Compound  Symmetry  Functional  Remark  Formation energy from the elements [eV atom⁻¹]
rhombohedral VW  R-3m  DFT-r2SCAN  doubtful: it includes the strain energy of another functional's geometry  -0.07
Mn2SeO5  C2/m  PBE+U  -  -1.64
Na2TaNbO6  Pm  DFT-PBE  doubtful: it includes the strain energy of another functional's geometry  -2.56
PtPdNi2Si4  Pm  DFT-r2SCAN  doubtful: it includes the strain energy of another functional's geometry  -0.54